Calculated properties

Formula; Symmetry; System; Method; q_Bader(He) [e]; He Bader volume [Å3]
Ru2Al3; I4/mmm; He migration by the interstitial mechanism, at the highest saddle for diffusion in three dimensions, He next to 2 Ru and 2 Al; DFT (r2SCAN); -0.20; 3.7